Simulation summary

MgRuNi2C in P4/mmm
functional: DFT (PBEsol)
formation enthalpy: -0.14 eV atom⁻¹

SrLa in P4/nmm, no. 129
functional: HSE06 hybrid DFT
calculated VBM–CBM gap: 0.00 eV

Pd2Cu2InSn in I4mm, no. 107
functional: PET-OMAD-S (machine-learned potential)
volume per atom: 16.3 A^3/atom

Y2LuInO in P4/mmm
functional: r2SCAN meta-GGA
remark: doubtful
electron-phonon coupling constant λ: 0.657

Zr3SSeTe4 in P3m1
functional: r²SCAN+rVV10
formation enthalpy: -1.27 eV atom⁻¹

Cd2Zn3Te5 in I-4m2, no. 119, shear strain of +2.4% between the [100] and [001] directions
functional: DFT (PBEsol)
calculated smallest direct gap: 0.863 eV
measured: Cd0.4Zn0.6Te (alloy, zincblende, F-43m): optical gap 1.7 eV (film, direct, thermally evaporated, annealed at 400 C in Ar, UV-VIS-NIR spectroscopy)

PbGe3 in C2/m, no. 12
functional: PET-OMAD-S (machine-learned potential)
formation enthalpy: 0.18 eV atom⁻¹

TaNbGe in Fmmm, no. 69
functional: SevenNet-0 (machine-learned potential)
volume per atom: 17.3 A^3/atom

BiScO2S in P4mm, no. 99
functional: DFT (PBEsol)
hole conductivity effective mass (directional harmonic mean): 0.589 m₀
shear modulus (VRH average): 27.38 GPa
isotropic Young's modulus in the Voigt–Reuss–Hill (VRH) scheme: 75.31 GPa
single-crystal elastic constant C11: 177.6 GPa
single-crystal elastic constant C12: 78.03 GPa

BeAg2TiS4 in I-42m
functional: HSE06 hybrid DFT
calculated VBM–CBM gap: 1.97 eV

Na2MoOF5 in I4mm
functional: LDA+U+SOC
maximum atom-resolved spin moment: 0.896 Bohr magnetons
max. abs. orbital moment on a single atom: 0.069 Bohr magnetons

SrAl2Ge2O8 in P-3, no. 147
functional: rigid-ion Morse (force field)
shear modulus (VRH average): 37.02 GPa
isotropic Young's modulus in the Voigt–Reuss–Hill (VRH) scheme: 96.16 GPa
single-crystal elastic constant C11: 148.5 GPa
single-crystal elastic constant C12: 70.10 GPa
single-crystal elastic constant C13: 41.27 GPa
single-crystal elastic constant C33: 123.6 GPa